Computed values

HSE06 on r2SCAN geometries run on a-In–Ga–Zn–O with cation ratio In:Ga:Zn = 2:1:1, In atom (bonded to 6 O at 2.06 to 2.56 Å), defect-free, quenched sample 4 (remark: such values missed their lab check, which had only other elements; a learned potential made the glass) finished: quadrupole coupling C_Q of ¹¹⁵In = 293 MHz
r²SCAN run on amorphous In-Zn oxide (In:Zn = 1:5), In atom (with a share of the trapped electrons; neighbours O at 2.10, 2.21 and 2.23 Å; nearest metal Zn at 2.60 Å; 4.26 Å from the defect) at interstitial H (charge -1; as a hydroxyl; nearest metals Zn at 2.3 Å, Zn at 2.3 Å, Zn at 2.6 Å, Zn at 2.7 Å and Zn at 2.9 Å) (remark: such values missed their lab check, which had only other elements; a learned potential made the glass; it may ionize in a larger cell; metals trap two of the electrons, and in HSE06 such forms are almost never as stable as charge +1) finished: quadrupole coupling C_Q of ¹¹⁵In = -280 MHz, field-gradient asymmetry η = 0.33
HSE06 on r2SCAN geometries run on amorphous In-Ga-Zn oxide (In:Ga:Zn = 4:2:3), In atom (bonded to 6 O; 3.03 Å from the defect) at interstitial H (charge +1; as a hydroxyl; nearest metals Zn at 2.3 Å, Zn at 2.4 Å, Zn at 2.4 Å, In at 2.5 Å and Ga at 3.0 Å) (remark: such values missed their lab check, which had only other elements; a learned potential made the glass) finished: quadrupole coupling C_Q of ¹¹⁵In = 84 MHz
LAK on r2SCAN geometries run on amorphous In-Ga-Zn oxide (In:Ga:Zn = 3:1:2), In atom (bonded to 6 O at 2.09 to 2.26 Å), defect-free, quenched sample 2 (remark: such values missed their lab check, which had only other elements; a learned potential made the glass; the sign means little, as η is near 1) finished: quadrupole coupling C_Q of ¹¹⁵In = 121 MHz
HSE06 on r2SCAN geometries run on a-InGaZnO₄, In atom (bonded to 6 O; 3.42 Å from the defect) at an O vacancy holding two H (charge 0; as two H on metals; the missing O was bonded to 2 In and 1 Zn; nearest metals In at 2.0 Å, In at 2.4 Å, Zn at 3.2 Å, Ga at 3.3 Å and Ga at 3.6 Å) (remark: such values missed their lab check, which had only other elements; a learned potential made the glass; the sign means little, as η is near 1) finished: quadrupole coupling C_Q of ¹¹⁵In = -263 MHz
r²SCAN run on amorphous In-Ga-O with In:Ga = 3:1, In atom (bonded to 6 O; 2.61 Å from the defect) at interstitial H (charge -1; as a hydroxyl; nearest metals In at 2.6 Å, In at 2.6 Å, In at 2.7 Å, Ga at 2.8 Å and Ga at 2.9 Å) (remark: such values missed their lab check, which had only other elements; a learned potential made the glass; it may ionize in a larger cell; metals trap two of the electrons, and in HSE06 such forms are almost never as stable as charge +1) finished: quadrupole coupling C_Q of ¹¹⁵In = 59 MHz, field-gradient asymmetry η = 0.33
r²SCAN run on a-In–Ga–Zn–O with cation ratio In:Ga:Zn = 1:3:2, In atom (bonded to 5 O; 3.31 Å from the defect) at an O vacancy holding two H (charge +2; as one H on metal and a hydroxyl; the missing O was bonded to 2 In, 1 Ga and 1 Zn; nearest metals Ga at 1.7 Å, In at 2.2 Å, Zn at 2.6 Å, In at 2.7 Å and Ga at 3.7 Å) (remark: such values missed their lab check, which had only other elements; a learned potential made the glass; the sign means little, as η is near 1) finished: quadrupole coupling C_Q of ¹¹⁵In = 205 MHz, field-gradient asymmetry η = 0.97
LAK on r2SCAN geometries run on amorphous In-Ga-Zn oxide (In:Ga:Zn = 10:1:1), In atom (bonded to 5 O; to 4 O without the defect; 3.21 Å from the defect) at an O vacancy holding one H (charge +1; as H on metal; the missing O was bonded to 3 In; nearest metals In at 1.8 Å, In at 2.2 Å, In at 2.3 Å, In at 3.2 Å and In at 3.6 Å) (remark: such values missed their lab check, which had only other elements; a learned potential made the glass) finished: quadrupole coupling C_Q of ¹¹⁵In = 233 MHz
LAK on r2SCAN geometries run on a-In–Ga–Zn–O with cation ratio In:Ga:Zn = 1:3:6, In atom (bonded to 5 O at 2.11 to 2.24 Å), defect-free, quenched sample 3 (remark: such values missed their lab check, which had only other elements; a learned potential made the glass; the sign means little, as η is near 1) finished: quadrupole coupling C_Q of ¹¹⁵In = -161 MHz
HSE06 on r2SCAN geometries run on a-In–Ga–Zn–O with cation ratio In:Ga:Zn = 1:1:2, In atom (bonded to 4 O and 1 H; to 5 O without the defect; 1.90 Å from the defect) at an O vacancy holding one H (charge +1; as H on metal; the missing O was bonded to 2 In and 2 Zn; nearest metals Zn at 1.9 Å, In at 2.1 Å, In at 2.5 Å, Zn at 3.0 Å and Ga at 3.4 Å) (remark: such values missed their lab check, which had only other elements; a learned potential made the glass) finished: quadrupole coupling C_Q of ¹¹⁵In = 160 MHz
r²SCAN run on amorphous In-Zn-O with In:Zn = 5:1, In atom (bonded to 5 O; to 6 O without the defect; 2.44 Å from the defect) at interstitial H (charge -1; as a hydroxyl; nearest metals In at 2.4 Å, In at 2.7 Å, In at 2.7 Å, In at 2.7 Å and In at 2.8 Å) (remark: such values missed their lab check, which had only other elements; a learned potential made the glass; it may ionize in a larger cell; metals trap two of the electrons, and in HSE06 such forms are almost never as stable as charge +1) finished: quadrupole coupling C_Q of ¹¹⁵In = -273 MHz, field-gradient asymmetry η = 0.71
LAK on r2SCAN geometries run on a-In–Ga–Zn–O with cation ratio In:Ga:Zn = 4:1:1, In atom (bonded to 6 O at 2.06 to 2.48 Å), defect-free, quenched sample 1 (remark: such values missed their lab check, which had only other elements; a learned potential made the glass) finished: quadrupole coupling C_Q of ¹¹⁵In = 304 MHz
LAK on r2SCAN geometries run on amorphous In-Ga-Zn oxide (In:Ga:Zn = 5:1:3), In atom (bonded to 5 O and 1 H; to 5 O without the defect; 2.42 Å from the defect) at interstitial H (charge -1; as H on metal; nearest metals In at 1.8 Å, In at 2.3 Å, In at 2.4 Å, Zn at 2.7 Å and In at 3.4 Å) (remark: such values missed their lab check, which had only other elements; a learned potential made the glass; usually not the lowest form at this charge; includes a lasting rearrangement of the glass) finished: quadrupole coupling C_Q of ¹¹⁵In = 358 MHz
HSE06 on r2SCAN geometries run on a-In–Ga–Zn–O with cation ratio In:Ga:Zn = 2:2:1, In atom (bonded to 6 O; 3.43 Å from the defect) at interstitial H (charge +1; as a hydroxyl; nearest metals In at 2.6 Å, Ga at 2.6 Å, In at 2.7 Å, Ga at 2.7 Å and Ga at 3.0 Å) (remark: such values missed their lab check, which had only other elements; a learned potential made the glass) finished: quadrupole coupling C_Q of ¹¹⁵In = -147 MHz
r²SCAN run on a-In–Ga–Zn–O with cation ratio In:Ga:Zn = 1:2:1, In atom (bonded to 6 O at 2.09 to 2.47 Å), defect-free, quenched sample 3 (remark: such values missed their lab check, which had only other elements; a learned potential made the glass; the sign means little, as η is near 1) finished: quadrupole coupling C_Q of ¹¹⁵In = -120 MHz, field-gradient asymmetry η = 0.96
HSE06 on r2SCAN geometries run on amorphous In-Ga-Zn oxide (In:Ga:Zn = 2:1:2), In atom (neighbours O at 2.00, 2.06, 2.08 and 2.12 Å; nearest metal Ga at 3.15 Å; 2.1 Å from the defect) at an O vacancy (charge +2; the missing O was bonded to 3 In and 1 Zn; nearest metals In at 2.1 Å, Zn at 2.1 Å, In at 2.3 Å, In at 2.7 Å and In at 3.3 Å) (remark: such values missed their lab check, which had only other elements; a learned potential made the glass) finished: quadrupole coupling C_Q of ¹¹⁵In = -321 MHz, field-gradient asymmetry η = 0.73